Computed values

According to harmonic transition-state theory on r2SCAN+rVV10//rev-vdW-DF2, the loss of chlorine from SiCl2N(C(CH3)(NCH3))(CH3)* to form SiClN(C(CH3)(NCH3))(CH3)* and Cl* on the Si-terminated (111) facet of CoSi2 (remark: the same calculation in rev-vdW-DF2 missed its lab check on barriers) has a log10 of the forward rate constant in s⁻¹ (200 °C) of 6.1, a log10 of the forward rate constant in s⁻¹ (300 °C) of 7.3, a log10 of the forward rate constant in s⁻¹ (400 °C) of 8.1 and a log10 of the backward rate constant in s⁻¹ (300 °C, per site at unit coverages) of 7.4.